tin dioxide (SnO₂) in Fd3̄m, (001) surface plane, t_film = 4.5 Å | HSE06@PBE | calculated lowest direct band-gap energy E_dir 2.827 eV [experiment: bulk SnO2 (P42/mnm): band gap = 3.5 eV (approximate)]